Crystal, Symmetry, Case, Theory, Remark, Top optical phonon [cm-1]
rhombohedral In₂Ga₃PAs₄, R3m, -, PET-MAD-S 1.6 (machine-learned potential), without LO-TO splitting, 350
rhombohedral Sn₂ZrSe₆, R3̄, -, r2SCAN+D3(BJ), without LO-TO splitting, 249
LaLuPt2, Amm2, -, r2SCAN, without LO-TO splitting, 134
trigonal NbMo₃C₂N₂, P3̄m1, -, PBEsol, without LO-TO splitting, 711
W2CuPd3, Pmm2, -, PET-MAD-S 1.6 (machine-learned potential), without LO-TO splitting, 221
NbWMo2, P4/mmm, -, HSE06, without LO-TO splitting, 280
cubic Cd₃GeN, Pm3̄m, -, PBEsol, without LO-TO splitting, 387
tetragonal Rh₃NiAl₄, P4/mmm, -, HSE06, without LO-TO splitting, 431
Fe5Ga, C2/m, "+2.4% uniaxial strain along [010], other dimensions held", PBEsol, without LO-TO splitting, 327
hexagonal Mn₂Ge, P6₃/mmc, -, r2SCAN, without LO-TO splitting, 278
monoclinic InPbI₂Br, Cm, -, r2SCAN, without LO-TO splitting, 133
Ag2HgSiSe2Te2, Fmm2, -, PET-OMAD-S (machine-learned potential), without LO-TO splitting, 366
hexagonal HfZrVN₃, P6₃mc, -, PET-OMat-S (machine-learned potential), without LO-TO splitting, 665
orthorhombic LiRhF₄, Cmmm, +2.4% strain applied along the [010] axis, SG4, without LO-TO splitting, 557
Sn4Si3C, P3m1, -, PET-OMAD-S (machine-learned potential), without LO-TO splitting, 531
BiSbS2F2, Pmn21, -, r2SCAN+D3(BJ), without LO-TO splitting, 351